Simulation summary

Q: What does strained cells' levels (r2SCAN, without spin-orbit coupling) give for LaVN3 (P1)?
A: The electron deformation potential is 0.9 eV.